NiFe3 (space group P2/m) by r2SCAN → elastic tensor component C46 -33.7 GPa
Ir2BaP2 (space group I4/mmm) by r2SCAN → ε1 at 633 nm 4.4, imaginary part of the relative permittivity at 633 nm 11
Al2GaInCl8 (space group P-3m1) by r2SCAN → non-SOC r2SCAN band gap 4.21 eV
Zn2NiSr2As3 (space group P6_3/mmc) by r2SCAN → on-site magnetic moment m_Ni 0.23 μ_B